A titanium atom occupying a silicon lattice site neighboring the carbon self-interstitial (Ti$_{\mathrm{Si}}$–C$_{\mathrm{i}}$) in 4H-silicon carbide (P6$_3$mc, #186) (4H host, defect with charge -1 and Cs point-group symmetry) was studied in PBEsol at r²SCAN's lattice, where its d(C–C) at the defect equals 1.384 Å.